Simulation summary

* model SiOCH surface (methylated a-SiO2, 2.8 Si-CH3 and 1.4 OH per nm²) bearing O-MoCl4* formed from O-H* and MoCl5 with release of HCl, reaction MoCl4* + H2 → MoHCl3* + HCl, cell footprint 1.45 nm², gas pressure set to 10 Pa: transition-state theory on rev-vdW-DF2//r²SCAN+rVV10 (remark: not checked against measurements; from a constrained structure, not a true saddle; one patch of a glass that a learned potential made; the reference surface relaxed to a lower form; the slab may have a lower form; with estimated vibrations) log10 of the net rate per site in s⁻¹ at 150 °C, for this reaction in the absence of competing ones -5.8, log10 of the net rate per site in s⁻¹ at 250 °C, for this reaction in the absence of competing ones -4.0, log10 of the net rate per site in s⁻¹ at 350 °C, for this reaction in the absence of competing ones -2.7, log10 of the net rate per site in s⁻¹ at 450 °C, for this reaction in the absence of competing ones -1.7